Computed values

MnTi2S6 in P-31m by r2SCAN => magnetization M 0.0 Bohr magnetons per atom
Pt5Ag7 in Pm by r²SCAN+D4 => magnetization M 0.0 Bohr magnetons per atom
Sc2O2S in P6_3/mmc by r²SCAN+rVV10 => magnetization M 0.0 Bohr magnetons per atom
Heusler LiNi2Ge by r2SCAN => magnetization M 0.0 Bohr magnetons per atom
AgCuGa2Te2S2 in C2 by r²SCAN+rVV10 => magnetization M 0.0 Bohr magnetons per atom
Rb3Nb(O2)4 in I-42m by r²SCANh => magnetization M 0.0 Bohr magnetons per atom
ScInTe2 in R-3m by r²SCAN+rVV10 => magnetization M 0.0 Bohr magnetons per atom
Nb8Fe in Fmmm by r2SCAN => magnetization M 0.0 Bohr magnetons per atom
CaB2O4(I) by r²SCAN0 => magnetization M 0.0 Bohr magnetons per atom
Sc3Se4 in R3m by vdW-DF-cx => magnetization M 0.0 Bohr magnetons per atom
HgIn4P4S in R3m by HSE06 => magnetization M 0.0 Bohr magnetons per atom
TaVC2 in R-3m by r2SCAN => magnetization M 0.0 Bohr magnetons per atom